Calculated properties

NaSbF6 (Fm-3m, cubic) ([111] axis strained uniaxially by +1.5%) was studied in GGA-PBEsol (remark: doubtful), where its direction-averaged hole mass m_h (harmonic mean) equals 5.207 m_e. Within PBEsol+SOC, rock-salt ZrN (Fm-3m, cubic) is found to have a near-Fermi-level density of states (DOS, window half-width ≈ 0.4 eV) of 0.321 states/eV per atom. BN (F-43m) was studied in GGA-PBEsol, where its K_0 equals 387 GPa. In the lab, it shows a bulk modulus of 369 GPa (cubic). HgZnSe2 (R3m) was studied in optB88-vdW (remark: without LO-TO splitting), where its highest phonon wavenumber at q = 0 (without LO–TO splitting) equals 196 cm⁻¹.